Simulation summary

Task: estimate the r2SCAN+D3(BJ)-ATM result for the (11-20) surface of Y3Sb2Se (P-3m1) (6.4 Å film).
Answer: workfunction 3.53 eV